Computed values

According to ωB97X-D3(BJ), the gas-phase oxidative addition CuCp + CH4 → CuH(CH3)Cp (remark: a species has a lower, rearranged form; a species is a high-lying triplet, not what would really form) has a Hirshfeld charge on the Cu in the product of 0.43 e.